crystal & case & theory & remark & result \\
\hline
InF3(01-12) & ligand transfer F* + GaCl3 → Cl* + GaFCl2, which hands Cl to a top In atom (originally bonded to 6 F), 1.17 nm² cell & rev-vdW-DF2//r2SCAN+rVV10 & r2SCAN+rVV10 missed its lab check on barriers; a higher saddle may lie on the way; a more strongly bound state lies off this path & overall barrier (largest rise from any state to a later one, desorption included) 1.47 eV \\
outward N diffusion at Ru(10$\bar{1}$1) & 1.5 N atoms/nm², from the lowest-energy site at a depth of 2.15–4.3 Å to the lowest-energy site within 2.15 Å below the surface & r2SCAN+rVV10 on rescaled rev-vdW-DF2 geometries & the same calculation in rev-vdW-DF2 missed its lab check & overall barrier (without zero-point energy) 1.25 eV \\
dimerized Si(100)-(2×1), θ(H) = 1 ML, one H on every dimer atom & reaction Si-H* + Cu(hfac)2 → Si-Cu(hfac)* + Hhfac (ligand exchange on a hydrogen-ended surface), 1.18 nm² surface cell & r2SCAN+rVV10 & not checked against measurements & overall barrier (largest rise from any state to a later one, desorption included) 1.33 eV \\
outward diffusion of P at the stepped Ir(211) surface & 1.4 P atoms/nm², from its most stable site up to 2.15 Å deep to that on the surface & rev-vdW-DF2 & not checked against measurements; a host atom moved far off its site; metastable, as a structure with a displaced host atom lies lower; the saddle leads to a state with a displaced host atom & overall barrier (without zero-point energy) 0.11 eV; zero-point correction to the barrier -0.02 eV; rate prefactor (300 °C) 6.9e+12 s⁻¹ \\
AlN(10-10), with one F on each top Al and one H on each top N & etch step *AlF + *N + HF(g) + H2O(g) → *AlF-F + *N-H + H2O(g), where F is shared with Al (HF splitting its H-F bond over AlF and N, with H2O as the proton's relay), 0.93 nm² cell & r2SCAN+rVV10 & not checked against measurements; a better way to the gas may need less & overall barrier (largest rise from any state to a later one, desorption included) 2.63 eV \\
α-cristobalite SiO$_2$(101) terminated by 4.9 non-geminal single silanol groups per nm² & reaction O-MoCl4* + iPrOH → O-MoCl3(OiPr)* + HCl (co-reactant's ligand exchange; following O-H* + MoCl5 → O-MoCl4* + HCl; the grafted Mo is bonded to one O of the surface), 1.63 nm² surface cell & HSE06-D3(BJ)//r2SCAN+rVV10 with a ωB97M-V cluster correction & r2SCAN+rVV10 missed its lab check on barriers; the path ends above the lowest product, and the step's own rise may be far lower & overall barrier (largest rise from any state to a later one, desorption included) 1.19 eV \\
P migration at Pd(111) (toward the bulk) & 1.7 P/nm², most stable site at depth ≤ 2.15 Å → most stable site at 2.15–4.3 Å depth & r2SCAN+rVV10 on rescaled rev-vdW-DF2 geometries & not checked against measurements & overall barrier (without zero-point energy) 3.36 eV \\